First-principles data

Formula; Space group; Method; Density of states within about 0.2 eV of the Fermi level [states/eV per atom]
Ba2AgAuAs2; P-6m2; DFT-HSE06; 0.017
TaCuAg; P4/nmm; r²SCAN-L; 0.464